First-principles data

Within rSCAN, HfSe2 (P63/mmc) (remark: doubtful: it includes the strain energy of another functional's geometry) is found to have an E − E_1T of 200.6 meV per atom.
CrSe₂ (#227) was studied in LDA (VWN) (remark: doubtful: it includes the strain energy of another functional's geometry), where its E − E_1T equals 35.40 meV per atom.